DFT results

When neutral He$_{i}$ in F$_{8}$Na$_{3}$Pa in #139 (simulation box of 24 atoms) is calculated with PBEsol, the largest host-atom relaxation distance is 0.030 Å.

When the (11$\bar{2}$0) facet of Al$_{2}$CTe in #160 (9.1 Å slab) is calculated with PET-MAD-S 1.6 (machine-learned potential), the specific surface energy is 0.49 J m⁻².

When neutral Va$_{Se}$ (site 2 of 5) in Se$_{5}$Te in #1 (supercell size: 30 atoms, chemical potential limit: Te-rich) is calculated with PBE+D3, the ΔE$_{f}$ is 1.11 eV.

We ran PBE on AlBN$_{2}$ in #115 (remark: doubtful: the cell and its end members may not have kept one structure) and found that its mixing energy relative to BN and AlN in the F$\bar{4}$3m structure is 339.8 meV atom⁻¹.

We ran PBE on the (100) surface of MoPtNi in Imm2 (4.0 Å film) and found that its work function φ is 4.56 eV.

We ran PBEsol on P substituting for C in C in R-3m (under +0.5% of biaxial strain in the (111) plane, 3.12% P) and found that its lattice constant a is 2.528 Å, its unit-cell edge length c is 6.275 Å, its average distance from the dopant site to its 4 nearest neighbors is 1.713 Å and its change in cell volume per atom is 2.087 %.

When a sheet of HfSSe is calculated with LDA, the IP is 5.86 eV.

We ran vdW-DF2 on La2Zn6SnGe2 in Amm2 and found that its ΔE$_{f}$ is -0.33 eV/atom.

We ran mBJ on AlGa$_{4}$S$_{12}$Sc$_{3}$ in #146 and found that its directionally averaged hole effective mass (harmonic mean) is 1.538 m_0.

When a neutral Cr vacancy in CrSBr in Pmmn (36-atom cell, from the pure elements) is calculated with r2SCAN (remark: doubtful: it includes the strain energy of another functional's geometry), the ΔE$_{f}$ is 5.01 eV.

When ordered Ga$_{0.25}$Al$_{0.75}$P$_{0.75}$As$_{0.25}$ in #25 is calculated with PBE, the lattice constant a is 3.932 Å, the lattice parameter b is 3.935 Å and the unit-cell edge length c is 11.12 Å.

We ran PBE on As substituting for S (next to 2 Mo and 1 Re) in MoReS2Te2 in Imm2 (12.5% As) (remark: doubtful: the average over energy may be far from the value at the Fermi level itself, and can even change the other way) and found that its electronic density of states near the Fermi level (within about 0.4 eV) is 0.471 states/eV per atom.

When a sheet of SnGeBi2Sb2Te8 is calculated with HSEsol (remark: doubtful), the electron affinity (EA) is 4.32 eV.

When the (010) surface of LiGaS2 in Pna21 (3.9 Å film) is calculated with LDA, the electron affinity (EA) is 3.74 eV.

When Ag$_{2}$O$_{6}$SbTa in #148 is calculated with PBE0, the calculated bandgap is 4.05 eV.

We ran SevenNet-0 (machine-learned potential) on LaLiSb$_{2}$ in #129 (remark: without LO-TO splitting) and found that its highest phonon wavenumber at q = 0 (without LO–TO splitting) is 323 1/cm.